Q: What does DFT-PBEsol give for FrCdI3 (Pm-3m)?
A: The ω_max(Γ) of the simulation cell is 112.1 cm^-1, the VRH Poisson's ratio is 0.300, the polycrystalline P-wave velocity is 2.542 km s⁻¹, the polycrystalline transverse sound velocity is 1.358 km s⁻¹ and the Debye temperature ΘD from the average sound velocity is 130.8 K.

Q: What does rVV10 give for AuSeBr (P-1)?
A: The ω_max(Γ) of the simulation cell is 233.4 cm^-1.

Q: What does DFT-PBEsol give for PbZnTe2 (P-4m2, tetragonal)?
A: The ω_max(Γ) of the simulation cell is 156.9 cm^-1.

Q: What does MACE-MPA-0 (machine-learned potential) give for Al2Ag3Sr (P6/mmm, hexagonal)?
A: The ω_max(Γ) of the simulation cell is 253.9 cm^-1.

Task: estimate the MACE-MPA-0+D3(BJ) (machine-learned potential) result for SnMg2GeO6 (C2/m, monoclinic).
Answer: ω_max(Γ) of the simulation cell 689.1 cm^-1

Q: What does DFT-r2SCAN give for Al2STeSe (Cc, monoclinic)?
A: The ω_max(Γ) of the simulation cell is 479.6 cm^-1 and the alloy formation enthalpy from the Imm2 parent compounds Al2SSe2 and Al2STe2 is 10.43 meV atom⁻¹.

Task: estimate the r2SCAN+D3(BJ)-ATM result for BAl2N3 (Imm2, orthorhombic).
Answer: ω_max(Γ) of the simulation cell 884.2 cm^-1

Task: estimate the MACE-MPA-0 (machine-learned potential) result for Os2LaSi2 (I4/mmm, tetragonal).
Answer: ω_max(Γ) of the simulation cell 343.7 cm^-1